Calculated properties

crystal & system & functional & remark & Arrhenius activation energy of the gaseous product's desorption step, 250 °C [eV] & log10 of the pre-exponential factor for product desorption in s⁻¹ at 250 °C & log10(k_des/s⁻¹) of the gaseous product at 250 °C \\
\hline
amorphous SiO2 with 4.1×10¹⁴ OH/cm² & reaction O-H* + Hf(NO3)4 → O-Hf(NO3)3* + HNO3, 1.45 nm² surface unit cell, gas-phase pressure of 10 Pa & transition-state theory on r2SCAN+rVV10 & not checked against measurements; one patch of a glass that a learned potential made; the slab has a lower form & 0.63 & 18.0 & 11.9 \\